We ran GGA-PBEsol on a neutral titanium antisite on the cobalt site (Ti_Co) in intermetallic Ti2CrCo (P4/mmm, no. 123) (32 atoms/cell) and found that its N(E) within ~0.4 eV of EF is 1.016 states/eV per atom.

When neutral oxygen in an interstitial position (O_i) in intermetallic Mg3Pd (P63cm, no. 185) (24 atoms/cell) is calculated with HSE, the N(E) within ~0.4 eV of EF is 0.330 states/eV per atom.

When Sr substituting for Y (site 1 of 2) in hexagonal YGaO3 (P63cm) (1 in 6) is calculated with r²SCAN, the M_tot per cell is 1 μ_B and the maximum spin magnetic moment on a single atom is 0.249 μ_B.

We ran HISS+SOC on the (100) surface plane of Pb7S2Se2Te3 (P-1, no. 2) (slab thickness = 8.9 Å) (remark: doubtful: it includes the strain energy of another functional's geometry) and found that its surface energy γ is 0.28 J/m^2.

We ran HSEsol on the (10-10) surface plane of intermetallic Hf3RhPd2Al3 (P-62m, no. 189) (slab thickness = 12.4 Å) (remark: doubtful: it includes the strain energy of another functional's geometry) and found that its surface energy γ is 2.25 J/m^2.

When the (110) surface plane of intermetallic ScPdIn2 (C2/m, no. 12) (slab thickness = 6.7 Å) is calculated with HSE (remark: doubtful: it includes the strain energy of another functional's geometry), the surface energy γ is 1.09 J/m^2.

We ran HSEsol on the (10-10) surface plane of intermetallic EuHgPb (P63mc, no. 186) (slab thickness = 8.6 Å) (remark: doubtful: it includes the strain energy of another functional's geometry) and found that its surface energy γ is 0.95 J/m^2.

We ran HSE on intermetallic Hf5Ru4In (P4/mmm, no. 123) and found that its calculated band-gap energy is 0.00 eV.

When silver substituting for indium (Ag_In) in hexagonal GdInO3 (sublattice concentration 1/6) is calculated with HSE, the calculated ε(lowest unoccupied) − ε(highest occupied) is 1.860 eV, the M_tot per cell is 42 μ_B and the maximum spin magnetic moment on a single atom is 6.843 μ_B.

When cobalt tin germanide (Co2SnGe) (P21/c, no. 14) is calculated with GGA-PBEsol, the minimum optical phonon frequency ω_min at the Γ point (imaginary modes negative) is 90.62 cm^-1.

We ran LDA on scandium iron arsenide (ScFe4As2) (P42/mnm, no. 136) and found that its net spin moment is 0.77 μB per atom.

When Mg2PbSiP4 (I-4, no. 82) is calculated with rMGGAC, the average electron effective mass is 0.39 mₑ.

We ran r²SCAN on the (111) surface of UGe3 (Pm-3m) (7.2 Å film) and found that its average nearest-neighbour interatomic distance is 2.848 Å, its z_max − z_min of the slab's atomic positions is 4.994 Å and its shortest nearest-neighbor distance is 2.828 Å.

We ran TM on a neutral mercury vacancy (V_Hg) (site 5 of 5) in mercury zinc telluride (Hg5ZnTe6) (P3m1, no. 156) (48 atoms/cell) (remark: doubtful: the moment doesn't fit the electron count, so bands are partly filled on this k-mesh) and found that its calculated ε(lowest unoccupied) − ε(highest occupied) is 0.000 eV.

When the (111) surface of In3Sn (Pm-3m) (5.4 Å film) is calculated with LDA (VWN) (remark: doubtful: it includes the strain energy of another functional's geometry), the surface energy γ is 0.49 J/m^2.

We ran HSE on gold substituting for palladium (Au_Pd) (12-fold site) in strontium palladium phosphide (SrPd3P) (C2/m, no. 12) (sublattice concentration 1/18) (remark: doubtful: it relaxed to a cell whose proportions differ from the given one's by over 8%) and found that its N(E) within ~0.4 eV of EF is 0.293 states/eV per atom.

When S substituting for O in Cu6InO8 (I4/mmm) (1 in 16) is calculated with LDA, the N(E) within ~0.4 eV of EF is 0.452 states/eV per atom.

When tantalum substituting for scandium (Ta_Sc) in intermetallic CaScTiPt2 (I-4m2, no. 119) (sublattice concentration 1/5) is calculated with PET-OMAD-S (machine-learned potential), the ΔE_sub is 1.14 eV.

We ran r²SCAN on the (001) surface plane of Ir2O2F3 (C2/c, no. 15) (slab thickness = 13.6 Å) and found that its calculated band-gap energy is 0.00 eV.

When tellurium substituting for lead (Te_Pb) in rock-salt PbSe (Fm-3m, no. 225) (sublattice concentration 1/16) is calculated with rev-vdW-DF2 (remark: doubtful), the ΔE_sub is 1.79 eV.

When the (110) surface of B2 RhGa (Pm-3m) (4.2 Å film) is calculated with GGA-PBEsol, the E_vac − EF is 4.88 eV.

When gold on a lattice site (Au_Sb) in gray antimony (Sb) (1.85% Au doping) is calculated with HSE12s, the N(E) within ~0.4 eV of EF is 0.193 states/eV per atom.

When intermetallic Ag7Mn (P-1, no. 2) is calculated with PBEsol+DMFT, the calculated band-gap energy is 0.00 eV.

We ran HSE on HoH3O3 (P63/m, no. 176) (remark: doubtful: the cells may be in different spin or electronic states, so their differences needn't come from the stated change) and found that its calculated band-gap energy is 5.38 eV.